DFT results

a collision-limit estimate on PBE0-D3(BJ) run on gas-phase reaction Cu(acac)(SMe2) → Cu(acac) + Me2S, acac: acetylacetonato (remark: not checked against measurements) finished: upper bound on log10(k∞/s⁻¹) at 200 °C = 3.4, upper bound on log10(k∞/s⁻¹) at 300 °C = 6.0, upper bound on log10(k∞/s⁻¹) at 400 °C = 7.7